Calculations on trigonal lithium indium telluride (P-3m1, no. 164) (+0.75% axial strain in the [11-20] direction) with r2SCAN+rVV10 yield a calculated smallest direct gap of 1.204 eV. In experiments on unstrained LiInTe2 (tetragonal, I-42d), the band gap is 1.5 eV (direct). With HSE06, we obtain for GaB3P3Sb (Cm) a calculated smallest direct gap of 1.141 eV. With HSE06+D3(BJ), we obtain for rhombohedral Al2SeS (R3m, no. 160) (same cell size and shape as Ga2SeS) a calculated smallest direct gap of 3.116 eV. With evGW0@r2SCAN, we obtain for trigonal MgHg2Zn3S6 (P3m1, no. 156) (pressure: 0.5 GPa) a calculated smallest direct gap of 1.961 eV.